First-principles data

Calculations on an O atom (bonded to H and C, and to Hf of the surface; donating an H bond to O) of intact adsorbed MeOH on hydroxylated monoclinic HfO2(001), with 7.6 bridging OH per nm² (coverage 0.95 per nm²) with HSE06 ΔSCF on r²SCAN+rVV10 geometries (remark: its lab check passed, but had no case like this) yield a core-level O 1s binding energy (from the vacuum level of the adsorbate-free surface, calibrated to one measured line) of 538.79 eV and a core-level O 1s binding-energy shift (relative to the substrate's own line) of 3.47 eV.

Calculations on an added O atom (bonded to 2 Ti at 2.01 to 2.20 Å and 2 Zr at 2.18 to 2.28 Å; 1.5 Å into the orthorhombic Hf0.5Zr0.5O2 from the electrode's outer plane that the polarization points away from) at interstitial O (1.5 Å into the orthorhombic Hf0.5Zr0.5O2 from the electrode's outer plane that the polarization points away from) in a stack of o-phase Hf0.5Zr0.5O2 MIM stack (TiN(111) electrodes, O excess of 5.6 atoms nm⁻²) with PBEsol ΔSCF on r²SCAN geometries (remark: atoms' shifts narrowly missed their lab check; one small model of the interface; the oxide has a head-to-head domain wall; includes a wider rearrangement of the stack; atoms move off their sites; the oxide's binding energies are probably too high) yield a core-level O 1s binding energy (from the Fermi level, calibrated to one measured line) of 530.61 eV.

Calculations on a surface O atom (bonded to H and Ge, and to In of the adsorbate; 0.1 Å below the adsorbate-free surface's top heavy atom) beside the adsorbed product of the step O-H* + InMe3 → O-InMe2* + CH4 on OH/H-terminated Ge(100)-(2×1) (one of each per dimer, all OH on the same side of the dimer row) (at a coverage of 0.78/nm²) with PBEsol ΔSCF on r²SCAN+rVV10 geometries (remark: its lab check passed, but had no case like this; the product may have lower forms) yield a core-level O 1s binding energy (from the vacuum level of the adsorbate-free surface, calibrated to one measured line) of 536.78 eV.

Calculations on an O atom (in O2; bonded to O, and to Si of the surface) of reacted O2 (split into O (on N) and O (on Si)) on amorphous Si3N4 terminated with 4.3 F and 4.3 NH per nm² (at a coverage of 0.86/nm²) with r²SCAN ΔSCF on r²SCAN+rVV10 geometries (remark: its lab check passed, but had no case like this; one small patch, and a learned potential made the glass; the surface is metastable, as it has a lower form; other products may be lower; less sure, as electrons probably drifted into a level that the hole pulls down) yield a core-level O 1s binding energy (from the vacuum level of the adsorbate-free surface, calibrated to one measured line) of 536.22 eV.